Computed values

compound	symmetry	method	remark	formation energy referenced to the P-31m phases of Hf6C and Zr6C [meV per atom]
Hf5ZrC	Cm	DFT (LDA)	doubtful: it includes the strain energy of another functional's geometry	3.053